Simulation summary

•N≡Ga3 dangling bond with an added F, near the interface of SiO₂ on polar-face GaN, SiO₂/GaN interface 2, nitrogen-polar (000-1) orientation of the GaN, 1.1 Å into the GaN; TASK (remark: one site in one model; a lower structure may be missing; the passivant doesn't stay bonded at the defect; the defect moves or rebonds away from this site; a nearby site is lower; a lower state of another sort isn't counted; the same calculation in HSE06 missed its lab check); transition level above valence band of GaN (0/-1) 0.47 eV